Calculated properties

Task: estimate the r2SCAN molecular dynamics result for a primary Ga recoil in ordered In0.5Ga0.5As (ZB with CuAu ordering, 4 As nearest neighbours, 144-atom cell, 0 K, PKA direction [-0.41 -1 -0.02], 41° off the nearest-neighbour bond, straight-line miss distance 1.3 Å at the As atom 4.7 Å ahead, single run at 24.8 eV).
Answer: distance of the struck atom from its site (at 58.98 fs) 3.46 Å, distance of the struck atom from its site (at 88.17 fs) 3.50 Å, distance of the struck atom from its site (at 131.69 fs) 3.59 Å, distance of the struck atom from its site (at 199.23 fs) 3.58 Å, distance of the struck atom from its site (at 292.18 fs) 3.76 Å and distance of the struck atom from its site (at 438.83 fs) 4.09 Å

Task: estimate the r2SCAN molecular dynamics result for a recoiling Te atom in Sb2Te3 (tetradymite structure, bonded to 6 Sb, 140-atom cell at 0 K, at r2SCAN+rVV10's lattice, kicked about 3° off [0001], 48° from pointing at a bonded neighbour, on a line that passes 2.4 Å from the Sb atom 2.1 Å ahead, one trajectory after a recoil of 10.9 eV).
Answer: distance of the struck atom from its site (at 78.72 fs) 2.42 Å, distance of the struck atom from its site (at 115.95 fs) 3.08 Å, distance of the struck atom from its site (at 175.71 fs) 3.78 Å, distance of the struck atom from its site (at 265.71 fs) 3.88 Å and distance of the struck atom from its site (at 393.21 fs) 3.32 Å

Task: estimate the r2SCAN molecular dynamics result for a recoiling Al atom in AlAs (F-43m) (bonded to 4 As, 144-atom cell at 0 K, kicked along [1 1 0.17], 28° from pointing at a bonded neighbour, on a line that passes 0.5 Å from the Al atom 4.0 Å ahead, one trajectory after a recoil of 17.2 eV).
Answer: distance of the struck atom from its site (at 4.09 fs) 0.45 Å, distance of the struck atom from its site (at 5.14 fs) 0.56 Å, distance of the struck atom from its site (at 7.34 fs) 0.78 Å, distance of the struck atom from its site (at 11.14 fs) 1.10 Å, distance of the struck atom from its site (at 17.21 fs) 1.47 Å and distance of the struck atom from its site (at 24.36 fs) 1.87 Å

Q: What does r2SCAN molecular dynamics give for a primary Al recoil in AlN (No. 186) (hexagonal wurtzite lattice, struck atom bound to 4 nitrogen atoms, cell of 192 atoms at 0 K, a single 88.7 eV recoil in the [-0.73 1 -0.27 -0.28] direction, 43° from heading straight for a bonded atom, initial line of flight missing the nitrogen atom 3.5 Å ahead by 1.0 Å)?
A: The distance of the struck atom from its site (at 36.65 fs) is 3.91 Å, the distance of the struck atom from its site (at 54.96 fs) is 4.07 Å, the distance of the struck atom from its site (at 80.21 fs) is 3.93 Å, the distance of the struck atom from its site (at 120.4 fs) is 3.50 Å, the distance of the struck atom from its site (at 181.3 fs) is 3.41 Å and the distance of the struck atom from its site (at 270.39 fs) is 3.32 Å.